First-principles data

Compound & Symmetry & System & Theory & Ionization energy [eV] \\
\hline
calcium cadmium iodide (Ca$_2$CdI$_6$) & C2/m & 2D sheet, 2 layers thick & TASK & 7.12 \\
IKO$_3$ & P2$_1$/m & (010) surface, slab thickness = 12.7 Å & PBEsol & 6.18 \\
magnesium titanium nitride (MgTiN$_2$) & R-3m & (10-10) surface, slab thickness = 3.5 Å & PBEsol & 3.94 \\
lead cadmium sulfide (PbCd$_3$S$_4$) & Cm & (010) surface, slab thickness = 8.4 Å & PBEsol & 5.33 \\
Nb2Sn3S10 & C2/m & sheet, 1 layer & HSE06+D3(BJ) & 5.93 \\
copper hafnium sulfide (Cu$_2$HfS$_3$) & P2$_1$/m & (100) surface, slab thickness = 6.0 Å & SOGGA & 4.82 \\
Ca3InN3 & P63/m & (0001) surface, 5.0 Å film & r2SCAN & 4.08 \\
F$_2$HLi & R-3m & (10-10) surface, slab thickness = 4.3 Å & TM & 7.38 \\
CuGeNO & Pmc2$_1$ & (010) surface, slab thickness = 13.5 Å & r2SCAN+D3(BJ) & 5.65 \\
hafnium zirconium selenide (HfZr$_3$Se$_8$) & R-3m & 2D sheet, 3 layers thick & GAM & 5.44 \\
BiBrMgS$_2$ & - & (100)-oriented film, roughly 13 angstroms thick, using the ordered phase's crystallographic axes, outermost bismuth atoms replaced by antimony & r2SCAN & 5.94 \\
cesium sodium titanium bromide (Cs$_2$NaTiBr$_6$) & Fm-3m & (110) surface, slab thickness = 11.5 Å & HSE06 & 6.08 \\
Hf$_2$S$_4$Se$_2$Ti & C2/m & 2D sheet, thickness 1 layer & optPBE-vdW & 5.92 \\
SrBeSbH & P3m1 & (11-20) surface, 4.2 Å film & HISS+SOC & 4.68 \\
AsRhTe & - & (001)-oriented film, approx. thickness 12 Å, P instead of the outermost As & PBEsol & 4.82 \\
Cd$_3$Mg$_2$S$_3$Se$_2$ & R3m & (11-20) surface, slab thickness = 8.3 Å & PBEsol & 5.92 \\
strontium lead selenide (Sr$_4$PbSe$_5$) & I4/m & (100) surface, slab thickness = 19.6 Å & HISS+SOC & 4.74 \\
Cd$_4$S$_4$TeZn & I-4m2 & (100) surface, slab thickness = 8.3 Å & r2SCAN & 5.37 \\
rhombohedral barium bismuth oxide & - & (11-20) surface, slab thickness = 9.3 Å & HSEsol & 5.62 \\
Cd$_3$Hg$_2$S$_3$Se$_2$ & C2 & (100) surface, slab thickness = 18.8 Å & r2SCAN+rVV10 & 6.09 \\
rubidium magnesium chromium bromide (RbMgCrBr$_6$) & - & (11-20)-oriented film, approx. thickness 10 Å, Cl instead of the outermost Br & HSE06 & 7.53 \\
CdCN2 & R-3m & (11-20) surface, 12.3 Å film & r2SCAN & 5.08 \\
indium orthovanadate-V & - & (001) surface, slab thickness = 4.9 Å & N12 & 8.03 \\
CdCl$_2$SSn & Cmcm & 2D sheet, thickness 1 layer & HSE06 & 6.68 \\